Task: estimate the HSE06+SOC result for BiAsSe3 [P21/m].
Answer: Seebeck coefficient at zero doping and 600 K with 1/τ(E) ∝ DOS(E) -497 μV K⁻¹ and Seebeck coefficient at zero doping and 900 K with 1/τ(E) ∝ DOS(E) -312 μV K⁻¹

Q: What does r²SCAN+SOC give for ThNiSn [F-43m] (remark: The undoped crystal's own electrons and holes change the coefficient by 10 μV/K or more up to 10¹⁹ per cm³ at 300 K, up to 10²⁰ at 600 K and up to 10²⁰ at 900 K, and the second set's often at heavier doping and lower temperature too. Those values, of which some even have their sign reversed, hang on the gap, and on giving electrons and holes the same relaxation time. HSE06 gives these bands a gap of 0.20 eV)?
A: The Seebeck coefficient at zero doping and 300 K with 1/τ(E) ∝ DOS(E) is 180 μV K⁻¹, the Seebeck coefficient at zero doping and 600 K with 1/τ(E) ∝ DOS(E) is 73 μV K⁻¹ and the Seebeck coefficient at zero doping and 900 K with 1/τ(E) ∝ DOS(E) is 26 μV K⁻¹.

Task: estimate the r²SCAN+SOC result for sulvanite-type copper tantalum selenide.
Answer: Seebeck coefficient at zero doping and 900 K with 1/τ(E) ∝ DOS(E) 310 μV K⁻¹

Task: estimate the r²SCAN+SOC result for Na3As-type trilithium phosphide (remark: The undoped crystal's own electrons and holes change the coefficient by 10 μV/K or more up to 10¹⁸ per cm³ at 900 K, and the second set's often at heavier doping and lower temperature too. Those values hang on the gap, and on giving electrons and holes the same relaxation time. r2SCAN usually makes a gap too narrow. HSE06 gives these bands a gap of 1.28 eV).
Answer: Seebeck coefficient at zero doping and 600 K with 1/τ(E) ∝ DOS(E) -889 μV K⁻¹ and Seebeck coefficient at zero doping and 900 K with 1/τ(E) ∝ DOS(E) -611 μV K⁻¹